With r²SCAN, we obtain for cubic NbV4In (#216) an ε2^inter(3 eV) of 19 and an ε2^inter(5 eV) of 11.
With r²SCAN, we obtain for triclinic Na2Nb4O7(SeO3)4 (#2) a formation energy relative to the convex hull of 0.0 meV/atom, an E_coh of 5.17 eV per atom and a density of 4.11 g/cm3.
With r²SCAN, we obtain for Ni3Al2B2 (Cmmm) a partial DOS of Ni 3d states at EF per eV and Ni atom of 0.32, a partial DOS of Al 3p states at EF per eV and Al atom of 0.19 and a partial DOS of B 2p states at EF per eV and B atom of 0.16.
Calculations on triclinic Nb13In2 (#2) with r²SCAN yield an average Nb Bader charge of 0.10 e and an average In Bader charge of -0.66 e.